{"compound": "Ta₃Nb₂VSi₂", "space_group": "C2, #5", "method": "PBE", "theoretical band gap Eg [eV]": 0.00}
{"compound": "KY₂CuSe₄", "space_group": "Cmcm, #63", "method": "r²SCAN", "theoretical band gap Eg [eV]": 1.10}
{"compound": "RbPbCl₃", "space_group": "Cmmm, #65", "method": "HSE06", "theoretical band gap Eg [eV]": 4.15}
{"compound": "Li₃BaCuSe₃", "space_group": "Pmm2, #25", "method": "DD-r2SCANH with spin-orbit coupling", "theoretical band gap Eg [eV]": 2.34}